Within HISS, tetragonal ordered Sr0.5Ca0.5F2 (I4_1/amd, No. 141) is found to have a calculated direct band gap of 10.30 eV.
rhombohedral InAlO3 (R3m, No. 160) was studied in LDA (remark: doubtful), where its hole effective mass (harmonic mean over directions) equals 1.458 m0.
Within r2SCAN+rVV10, Ti3Ni2Zn3 (P-62m) (on the lattice of Ti3Ni2Au3) is found to have a density of electronic states g(E) within roughly 0.2 eV on either side of the Fermi level of 0.779 states/eV per atom.
cubic Sr3InO (Pm-3m, No. 221) ((001) plane strained biaxially by -2%) was studied in HSE03, where its density of electronic states g(E) within roughly 0.2 eV on either side of the Fermi level equals 0.666 states/eV per atom and its average in-plane stress (tensile positive) equals -0.950 GPa.